crystal & space group & case & experiment & functional & remark & result \\
\hline
BePbF$_{4}$ & Pnma & - & - & RPBE & doubtful & hole effective mass m$_{h}$* harmonically averaged over directions 2.146 mₑ \\
SrZrFe$_{4}$ & F-43m & under 16 GPa & - & revPBE & - & DOS at E$_{F}$ 0.842 states/eV per atom; spin polarization near the Fermi level 0.09 %; largest atomic spin magnetic moment 1.690 Bohr magnetons \\
ordered Sc$_{0.5}$In$_{0.5}$N & P4/mmm & - & - & GGA-PBEsol & - & K$_{0}$ 194 GPa \\
LaBiAl$_{2}$O$_{6}$ & P4/nbm & - & - & LAK & - & hole effective mass m$_{h}$* harmonically averaged over directions 1.085 mₑ \\
indium phosphide & - & uniaxially strained by -1% along [111] & unstrained InP (F-43m): hole mass = 0.64 m_e (weighted average) & GGA-PBEsol & - & hole effective mass m$_{h}$* harmonically averaged over directions 0.117 mₑ; elastic strain energy 0.865 meV per atom; uniaxial stress σ (positive in tension) -1.070 GPa \\
CoNi$_{4}$Si$_{10}$ & R-3m & uniaxially strained by -2% along [0001] & - & GGA-PBE & - & a 3.851 Å; cell parameter along the c axis 45.97 Å; D$_{calc}$ 4.849 g/cm³; mean distance to the closest neighbouring atom 2.311 Å; minimum first-shell coordination distance d$_{min}$ of Ni 2.309 Å; maximum distance from Ni to its first-shell neighbors 2.364 Å \\
ScGaZnO4 & R3m & on the lattice of InGaZnO4 & - & GGA-PBEsol & doubtful & hole effective mass m$_{h}$* harmonically averaged over directions 1.254 mₑ \\
ordered Ga$_{0.75}$Al$_{0.25}$As & P3m1 & - & - & GGA-PBE & - & D$_{calc}$ 4.692 g/cm³; mean distance to the closest neighbouring atom 2.485 Å; a 4.052 Å; cell parameter along the c axis 13.34 Å; ⟨d$_{NN}$⟩ (As site, 4-fold coordination) 2.488 Å \\